DFT results

According to HISS, a (010)-cut slab of IrAsTe (thickness ≈ 12 Å) has an E_vac − E_CBM of 4.22 eV.
At the optB88-vdW level, the (110) face of orthorhombic TlPS₃ (Immm) (t_film = 5.1 Å) shows an E_vac − E_CBM of 3.94 eV.
At the r²SCAN level, a neutral V_Br center (next to 2 Ge and 1 Pb) in a sheet of PbGe₂Br₆ (supercell of 27 atoms) shows an E_vac − E_CBM of 4.34 eV.
According to HSE, the (010) face of orthorhombic K₂TlBr₃ (Immm) (t_film = 9.8 Å) has an E_vac − E_CBM of 1.56 eV.